Calculated properties

r2SCAN+rVV10 gives the removal of one surface atom as HfBr4(g) on initially clean amorphous HfO₂ after adsorption of 5.0 HBr/nm² (surface area of 1.20 nm² per cell) (remark: not checked against measurements; a rebuilt layer, which a real surface needn't reach; an upper bound; one patch of a glass that a learned potential made) a removal energy (at the easiest site found, with any ligands taken from the surface) of 4.81 eV.
HSE06//r2SCAN+rVV10 predicts that the removal of one surface atom as GeF(g) on (2×1) Ge(100) with Cl on every dimer atom, one each, after 4.7 nm⁻² of the Cl is displaced by F (surface area of 1.28 nm² per cell) (remark: not checked against measurements; an upper bound) has a removal energy (at the easiest site found, with any ligands taken from the surface) of 4.23 eV.
RPBE//r2SCAN+rVV10 predicts that the removal of one surface atom as AsO(g) on initially bare GaAs(110), after adsorbing 13.3 O per nm² (1.35 nm² cell) (remark: not checked against measurements; a rebuilt layer, which a real surface needn't reach; an upper bound) has a removal energy (at the easiest site found, with any ligands taken from the surface) of 3.37 eV.
rev-vdW-DF2//r2SCAN+rVV10 predicts that the removal of one surface atom as CoCl3(g) on 8.2 Cl atoms nm⁻² on initially bare CoSi₂(111) ending in a Si-Co-Si trilayer (surface area of 1.10 nm² per cell) (remark: not checked against measurements; an upper bound) has a removal energy (at the easiest site found, with any ligands taken from the surface) of 7.06 eV.
HSE06//r2SCAN+rVV10 gives the removal of one surface atom as SrF2(g) on SrTiO₃(001) (tetragonal, SrO-terminated), bare before adsorption of 7.4 HF per nm² (surface area of 1.21 nm² per cell) (remark: not checked against measurements; a rebuilt layer, which a real surface needn't reach; an upper bound) a removal energy (at the easiest site found, with any ligands taken from the surface) of 3.75 eV.
r2SCAN+rVV10 gives the removal of one surface atom as InF3(g) on initially bare InP(110), after adsorbing 2.7 F per nm² (1.47 nm² cell) (remark: not checked against measurements; a rebuilt layer, which a real surface needn't reach; an upper bound) a removal energy (at the easiest site found, with any ligands taken from the surface) of 6.01 eV.
HSE06//r2SCAN+rVV10 predicts that the removal of one surface atom as SiH4(g) on initially bare 4H-SiC(11-20), after adsorbing 7.5 H per nm² (1.07 nm² cell) (remark: not checked against measurements; an upper bound) has a removal energy (at the easiest site found, with any ligands taken from the surface) of 7.39 eV.
rev-vdW-DF2//r2SCAN+rVV10 predicts that the removal of one surface atom as TiF4(g) on fluorinated anatase TiO2(101), with 5.2 terminal F and 5.2 bridging F per nm², after replacing 1.7 O per nm² by 2 F each (1.16 nm² cell) (remark: not checked against measurements; a rebuilt layer, which a real surface needn't reach; an upper bound) has a removal energy (at the easiest site found, with any ligands taken from the surface) of 1.06 eV.
rev-vdW-DF2//r2SCAN+rVV10 gives the removal of one surface atom as NbO2(g) on initially bare Nb(110), after adsorbing 6.5 O per nm² (0.92 nm² cell) (remark: not checked against measurements; an upper bound) a removal energy (at the easiest site found, with any ligands taken from the surface) of 8.70 eV.
HSE06//r2SCAN+rVV10 predicts that the removal of one surface atom as GaBr3(g) on (0001)-oriented GaN with NH₂ (θ = 0.75) and NH₃ (θ = 0.25) on separate top Ga atoms, after Br-for-NH₂ substitution at an areal density of 2.9 × 10¹⁴ cm⁻² (surface area of 1.05 nm² per cell) (remark: not checked against measurements; a rebuilt layer, which a real surface needn't reach; an upper bound; the polar slab has an unscreened field) has a removal energy (at the easiest site found, with any ligands taken from the surface) of 5.16 eV.
RPBE//r2SCAN+rVV10 gives the removal of one surface atom as ZrO2(g) on initially bare ZrN(100), after adsorbing 9.5 O per nm² (0.84 nm² cell) (remark: not checked against measurements; a rebuilt layer, which a real surface needn't reach; an upper bound; the slab may be too thin) a removal energy (at the easiest site found, with any ligands taken from the surface) of 7.84 eV.